DFT-PBEsol run on RhNi3Al4 (space group No. 123) finished: N(E) within ~0.2 eV of E_F = 0.371 states/eV per atom, isotropic shear modulus μ (Hill approximation) = 90.38 GPa, Young's modulus (Voigt–Reuss–Hill average) = 232.7 GPa, elastic stiffness coefficient c11 = 257.7 GPa, elastic stiffness coefficient c12 = 145.8 GPa, elastic stiffness coefficient c13 = 144.9 GPa
r2SCAN+SOC run on CaTl2Br4 (space group No. 12), (100) face, 6.1 Å film finished: VBM depth below vacuum = 6.5 eV
DFT (r2SCAN) run on In8As7Sb (space group No. 121), neutral antisite Sb on the As sublattice (site 2 of 3), 32-atom cell, from the pure elements finished: defect formation energy = 0.5 eV
MACE-MPA-0 (machine-learned potential) run on SrAuZn2Ge (space group No. 42) finished: bulk elastic modulus = 63 GPa
r2SCAN+D3(BJ)-ATM run on HfGeO4 (space group No. 125), Y substituting for Hf, 1 in 8 finished: net spin magnetisation per cell = 1 Bohr magnetons, largest atomic spin magnetic moment = 0.036 Bohr magnetons
DFT-PBEsol run on FeAuZn (space group No. 129) finished: cell volume per atom = 14 Å3/atom
r2SCAN+rVV10 run on LaCoAl (space group P21/c), (100) surface, 9.4 Å film finished: E_surf = 1.1 J/m2
hybrid DFT (HSE06) run on CsK2CdF5 (space group No. 71), neutral F monovacancy (next to 1 Cd), 36-atom cell, from the pure elements (remark: doubtful: it includes the strain energy of another functional's geometry) finished: defect formation energy = 5.5 eV
rVV10 run on TaMo3S4Se4 (space group No. 1), As substituting for Se (site 3 of 4), 1 in 8 finished: N(E) within ~0.4 eV of E_F = 0.500 states/eV per atom
hybrid DFT (HSE06) run on MgFe4Sn6 (space group No. 121), (100) face, 9.8 Å film finished: E_vac − E_F = 4.2 eV
DFT (r2SCAN) run on Zr5Pt3 (space group No. 193), Hf substituting for Zr (8-fold site), 1 in 20 finished: substitution energy E_sub = 0.0 eV
DFT (r2SCAN) run on NiSe (space group No. 136), (101) face, 9.3 Å film finished: E_vac − E_F = 5.2 eV
DFT-PBEsol run on Y2Cu4GaAl3 (space group P-4m2) finished: N(E) within ~0.4 eV of E_F = 0.490 states/eV per atom
DFT (r2SCAN) run on In4Al2P3As3 (space group Pmm2), neutral As vacancy (site 1 of 3), 24-atom cell, from the pure elements finished: defect formation energy = 3.5 eV
hybrid DFT (HSE06) run on SrCa2Zn2 (space group No. 139), (100) face, 7.4 Å film (remark: doubtful: it includes the strain energy of another functional's geometry) finished: E_surf = 0.5 J/m2
DFT-PBEsol run on Ba2Ag3Al4Sn (space group No. 21), Ge substituting for Al (site 3 of 3), 1 in 12 (remark: doubtful) finished: substitution energy E_sub = -0.3 eV
hybrid DFT (HSE06) run on Ba2Ga3Si (space group No. 187), Cu substituting for Si, 1 in 4 finished: N(E) within ~0.4 eV of E_F = 0.463 states/eV per atom
hybrid DFT (HSE06) run on LaNiGe (space group No. 194), (11-20) face, 8.2 Å film finished: calculated energy gap = 0.0 eV
SevenNet-l3i5 (machine-learned potential) run on GeS2 (space group I-42d), Mn substituting for Ge, 1 in 10 finished: substitution energy E_sub = 0.6 eV
r2SCAN+rVV10 run on Ni6In2C (space group P4/mmm), Cl substituting for C, 1 in 4 (remark: doubtful: it includes the strain energy of another functional's geometry) finished: substitution energy E_sub = 1.4 eV
revTPSS run on Mg2InGa (space group P4/mmm), neutral In-on-Mg antisite, 32-atom cell, from the pure elements (remark: doubtful: it includes the strain energy of another functional's geometry) finished: defect formation energy = 0.3 eV
DFT (r2SCAN) run on VHf2TaC4 (space group No. 166) finished: cell length a = 3.170 Å, cell parameter along the c axis = 30.89 Å
vdW-DF run on Rb3BiF6 (space group R3), neutral O interstitial, 30-atom cell, from the pure elements (remark: doubtful: it includes the strain energy of another functional's geometry) finished: defect formation energy = 2.1 eV
MACE-MPA-0 (machine-learned potential) run on LiNi2P2 (space group No. 139), neutral P monovacancy, 25-atom cell, from the pure elements finished: defect formation energy = 2.0 eV
MACE-MPA-0+D3(BJ) (machine-learned potential) run on Ga3Al2As3PSb (space group No. 5) finished: cell volume per atom = 23 Å3/atom
DFT (LDA) run on RbCl2F (space group No. 8) (remark: doubtful: it includes the strain energy of another functional's geometry) finished: formation energy from the elements = -1.5 eV per atom
HISS run on La2H5 (space group I41/amd) finished: N(E) within ~0.4 eV of E_F = 0.124 states/eV per atom
vdW-DF3-opt1 run on Y8PtP3Te4 (space group No. 166), Cl substituting for Te (site 1 of 2), 25% Cl finished: N(E) within ~0.4 eV of E_F = 0.566 states/eV per atom
DFT-PBEsol run on TiMo3N4 (space group No. 194), S substituting for N (next to 6 Mo), 1 in 16 finished: N(E) within ~0.4 eV of E_F = 0.482 states/eV per atom
DFT (LDA) run on Nb2Ru7Al5 (space group No. 10), neutral Ru monovacancy (site 1 of 4), 28-atom cell (remark: doubtful: the average over energy may be far from the value at the Fermi level itself, and can even change the other way) finished: N(E) within ~0.4 eV of E_F = 0.466 states/eV per atom
r2SCAN+rVV10 run on NaCoF3 (space group No. 63), (110) face, 8.5 Å film (remark: doubtful: it includes the strain energy of another functional's geometry) finished: E_surf = 0.8 J/m2
DFT (r2SCAN) run on HfTaSi2C4 (space group No. 156), (11-20) face, 4.9 Å film finished: N(E) within ~0.2 eV of E_F = 0.149 states/eV per atom